MnFePtNi5 (Pmmm) by PBEsol -> net spin moment 1.22 μB per atom
Fe4CoPt3 (I4/mmm), +1.2% biaxial strain in the (001) plane by PBE -> calculated band-gap energy 0.00 eV
LaScTa2O8 (Cm) by SevenNet-0 (machine-learned potential) -> G_VRH 48.16 GPa, isotropic Young's modulus in the Voigt–Reuss–Hill (VRH) scheme 122.2 GPa, Poisson's ratio ν_H in the Hill approximation 0.269, longitudinal sound speed in the polycrystalline material 4.761 km/s, v_t (polycrystal) 2.678 km/s, Debye temperature from elastic constants 369.1 K
Tl2HCl (P4/mbm) by PBE -> length of lattice vector a 7.524 Å, cell parameter along the c axis 3.644 Å, calculated density 7.168 g/cm3, average distance from each atom to its closest neighbor 2.766 Å